1. the aqueous cleavage of the Hf-N bond of Hf(OH)3-NHHf(OH)3 (a cluster model of the oxidised surface of a nitride of Hf) by H2O2 (keeping its O-O bond), 3 further explicit waters, etchant at 1 mol/L, a path on which the metal first binds the new group: ωB97M-V/SMD//B3LYP-D4 (remark: this method missed its lab check; the metal has fewer neighbors than in many solids, so may react far more easily than its film; the metal may hold too few waters; ωB97M-V's barriers on metals are below measured ones; forms with a further bridge, which can be much lower, were left out) activation free energy at 25 °C (largest rise from the reactants or any earlier minimum) 61.6 kJ/mol, log10 of the Eyring rate constant per bond (s⁻¹) at 25 °C and 1 M etchant 2.0
2. GeH2(OH)-SiH3 + HO2⁻ reaction in aqueous solution (Ge–Si bond oxidation, SiGe cluster model), 3 further explicit waters, etchant at 1 mol/L, multistep oxidation: ωB97M-V/C-PCM//B3LYP-D4 (remark: this method missed its lab check; ωB97M-V's barriers for Ge and SiGe are far above those from measured etch rates) activation free energy at 25 °C (largest rise from the reactants or any earlier minimum) 22.6 kJ/mol, log10 of the Eyring rate constant per bond (s⁻¹) at 25 °C and 1 M etchant 8.8
3. reaction of Si(NHSiH3)(NH2)2-NH2 (SiN cluster model) with liquid water to break the Si-N bond, 3 further explicit waters, in pure water, an alternative to the lowest path found, associative path: r2SCAN-D4/SMD//B3LYP-D4 (remark: this method missed its lab check; ωB97M-V's Si-N barriers are far below those from measured etch rates) activation free energy at 25 °C (largest rise from the reactants or any earlier minimum) 65.9 kJ/mol
4. HF-induced In–O bond scission in In(OH)2(H2O)-OSi(OH)3 (a cluster representing indium silicate) in water, 3 further explicit waters, etchant at 1 mol/L, a path on which the metal first binds the new group: r2SCAN-D4/SMD//B3LYP-D4 (remark: this method missed its lab check; the metal has fewer neighbors than in many solids, so may react far more easily than its film; the metal may hold too few waters; ωB97M-V's barriers on metals are below measured ones; forms with a further bridge, which can be much lower, were left out) activation free energy at 25 °C (largest rise from the reactants or any earlier minimum) 32.3 kJ/mol, log10 of the Eyring rate constant per bond (s⁻¹) at 25 °C and 1 M etchant 7.1
5. aqueous reaction in which water splits the Si-O bond of the Ga-silicate cluster Si(OH)3-OGa(OH)2(H2O), 3 further explicit waters, in pure water, an alternative to the lowest path found, associative path: ωB97M-V/C-PCM//B3LYP-D4 (remark: this method missed its lab check; the metal has fewer neighbors than in many solids, so may react far more easily than its film; the metal may hold too few waters; forms with a further bridge, which can be much lower, were left out) activation free energy at 25 °C (largest rise from the reactants or any earlier minimum) 80.0 kJ/mol
6. aqueous-phase hydrolysis of the B-N linkage by H3O⁺ in the B(OH)2-NHSiH3 cluster representing SiBN, 3 further explicit waters, etchant at 1 mol/L, an alternative to the lowest path found, associative path: ωB97M-V/C-PCM//B3LYP-D4 (remark: this method missed its lab check) activation free energy at 25 °C (largest rise from the reactants or any earlier minimum) 52.8 kJ/mol
7. aqueous cleavage of the Si-O bond of Si(CH2SiH3)(OH)2-OSiH3 (a cluster model of a low-k film or a silane's monolayer) by F⁻, 3 further explicit waters, etchant at 1 mol/L, associative path: PBE0-D3(BJ)/SMD//B3LYP-D4 (remark: this method missed its lab check) activation free energy at 25 °C (largest rise from the reactants or any earlier minimum) 68.7 kJ/mol, log10 of the Eyring rate constant per bond (s⁻¹) at 25 °C and 1 M etchant 0.8
8. Ge(OH)2F–OGe(OH)3 + H2O (aqueous Ge–O cleavage, GeO2 cluster model), 3 further explicit waters, in pure water, associative path: ωB97M-V/SMD//B3LYP-D4 (remark: this method missed its lab check) activation free energy at 25 °C (largest rise from the reactants or any earlier minimum) 19.4 kJ/mol, common logarithm of the transition-state theory (TST) rate per bond per second in pure water at 25 °C 9.4
9. H3PO4-assisted aqueous reaction Si(NHSiH3)(OSiH3)(OH)-NHSiH3 + H2O (Si–N cleavage, Si oxynitride cluster model), 3 further explicit waters, etchant at 1 mol/L, associative path: ωB97M-V/C-PCM//B3LYP-D4 (remark: this method missed its lab check; ωB97M-V's Si-N barriers are far below those from measured etch rates) activation free energy at 25 °C (largest rise from the reactants or any earlier minimum) 56.2 kJ/mol, log10 of the Eyring rate constant per bond (s⁻¹) at 25 °C and 1 M etchant 2.9
10. the aqueous cleavage of the Ge-O bond of GeF3-OGe(OH)3 (a cluster model of GeO2) by F⁻, 3 further explicit waters, etchant at 1 mol/L, an alternative to the lowest path found, associative path: ωB97M-V/C-PCM//B3LYP-D4 (remark: this method missed its lab check; rough, as a constrained structure stands in for a saddle) activation free energy at 25 °C (largest rise from the reactants or any earlier minimum) 37.1 kJ/mol
11. breaking of the Ge–Si bond in the SiGe model compound GeH2(SiH3)-SiH3 by HF combined with HCl under aqueous conditions, 3 further explicit waters, etchant at 1 mol/L, its parts already together, an alternative to the lowest path found, dissociative path: ωB97M-V/C-PCM//B3LYP-D4 (remark: this method missed its lab check; rough, as a constrained structure stands in for a saddle; ωB97M-V's barriers for Ge and SiGe are far above those from measured etch rates) activation free energy at 25 °C (largest rise from the reactants or any earlier minimum) 179.0 kJ/mol
12. the aqueous cleavage of the Si-N bond of SiH(NH2)2-NHSiH3 (a cluster model of hydrogen-rich nitride or polysilazane) by OH⁻, 3 further explicit waters, etchant at 1 mol/L, associative path: LC-ωPBE-D3(BJ)/SMD//B3LYP-D4 (remark: this method missed its lab check; ωB97M-V's Si-N barriers are far below those from measured etch rates) activation free energy at 25 °C (largest rise from the reactants or any earlier minimum) 60.1 kJ/mol, log10 of the Eyring rate constant per bond (s⁻¹) at 25 °C and 1 M etchant 2.3
13. the aqueous cleavage of the Si-O bond of Si(OH)2-O in the ring Si(OH)2O(Si(OH)2O)3 (a cluster model of SiO2) by HF with H3O⁺, 3 further explicit waters, etchant at 1 mol/L, its parts already together, an alternative to the lowest path found, associative path: ωB97M-V/C-PCM//B3LYP-D4 (remark: this method missed its lab check) activation free energy at 25 °C (largest rise from the reactants or any earlier minimum) 57.3 kJ/mol
14. aqueous cleavage of the Si-O bond of Si(CH3)3-OSi(OH)3 (a cluster model of a silylated oxide or low-k film) by HF with H3PO4, 3 further explicit waters, etchant at 1 mol/L, its parts already together, direct path with no adduct: r2SCAN-D4/SMD//B3LYP-D4 (remark: this method missed its lab check) activation free energy at 25 °C (largest rise from the reactants or any earlier minimum) 88.0 kJ/mol, log10(k_Eyring/s⁻¹) per bond at 25 °C with 1 mol/L pre-associated etchant -2.6
15. the aqueous cleavage of the Ti-N bond of Ti(OH)3-NHTi(OH)3 (a cluster model of the oxidised surface of a nitride of Ti) by H2SO4, 3 further explicit waters, etchant at 1 mol/L, its parts already together, an alternative to the lowest path found, a path on which the metal first binds the new group: PBE0-D3(BJ)/SMD//B3LYP-D4 (remark: this method missed its lab check; the metal has fewer neighbors than in many solids, so may react far more easily than its film; the metal may hold too few waters; ωB97M-V's barriers on metals are below measured ones; forms with a further bridge, which can be much lower, were left out) activation free energy at 25 °C (largest rise from the reactants or any earlier minimum) 42.9 kJ/mol
16. Si–N bond cleavage in SiH3-NHSiH3 (a cluster model of H-rich nitride or polysilazane) by HF2⁻ in aqueous solution, 3 further explicit waters, etchant at 1 mol/L, an alternative to the lowest path found, associative path: DLPNO-CCSD(T)/CBS//B3LYP-D4 plus ωB97M-V/SMD solvation (remark: this method missed its lab check; rough, as a constrained structure stands in for a saddle; ωB97M-V's Si-N barriers are far below those from measured etch rates) activation free energy at 25 °C (largest rise from the reactants or any earlier minimum) 59.8 kJ/mol